DFT results

HSE06 ΔSCF on r²SCAN+rVV10 geometries predicts that a surface Zn atom (bonded to 3 O, and to N of the adsorbate; 1.0 Å below the adsorbate-free surface's top heavy atom) beside intact adsorbed HfCp(NMe2)3 on hydroxylated (0001) slab of wurtzite ZnO (bridging OH: 5.6 nm⁻²) (at a coverage of 0.92/nm²) (remark: its lab check passed, but had no case like this; the slab has an unscreened polarization field; partly dissociated, with a bond stretched by over 18%; the slab's own field lowers the top's lines by roughly 0.2 eV against the substrate's; its calibration, in a metal, may not carry over; a bond of the surface opens; less sure, as electrons probably drifted into a level that the hole pulls down) has a Zn 2p3/2 binding energy (referenced to the vacuum level of the adsorbate-free surface, calibrated to one measured line) of 1024.17 eV.